Simulation summary

r2SCAN run on Cu7S3Cl4 [I-4m2] finished: contrast of the reflectance between polarisations at 555 nm = 10 points
HSE06 run on HfNb4O8 [#194] finished: calculated least direct gap = 1.97 eV, calculated band gap with spin-orbit coupling = 1.55 eV, density = 7.21 g/cm³, energy above competing phases = 65 meV/atom
r2SCAN run on RbBaSb [#62] finished: energy of formation = -0.99 eV per atom
r2SCAN+U run on InV3O8 [#1] finished: energy of formation = -2.25 eV per atom
HSE06 run on Cd3V2O8 [#14] finished: calculated least direct gap = 4.55 eV
r2SCAN+rVV10 run on Sr2HfNbO6 [#14] finished: plasma frequency along a = 1.25 eV, plasma frequency along b = 1.62 eV, plasma frequency along c = 1.42 eV, highest plasma frequency of any direction = 1.62 eV
Boltzmann equation in r2SCAN+rVV10 run on CdGa2SnAs4 [#121] finished: share of the lattice thermal conductivity that is tunnelling between modes at 300 K by the Boltzmann equation in r2SCAN = 1.17 %, ratio of the best direction's lattice thermal conductivity to the worst's at 300 K by the Boltzmann equation in r2SCAN = 1.14, lattice thermal conductivity in its worst direction at 300 K by the Boltzmann equation in r2SCAN = 10.79 W/(m K), mean width of the phonons, as a share of their frequency, at 300 K by the Boltzmann equation in r2SCAN = 0.96 %, mean lattice thermal conductivity in r2SCAN with dispersion forces at 300 K = 11.8 W/(m K)
r2SCAN run on CsTa3Te3 [#11] finished: root-mean-square Fermi velocity = 3.03 10⁵ m/s, plasma frequency along a = 0.75 eV, plasma frequency along b = 3.31 eV, plasma frequency along c = 0.78 eV, ratio of the highest to the middle plasma frequency in r2SCAN = 4.1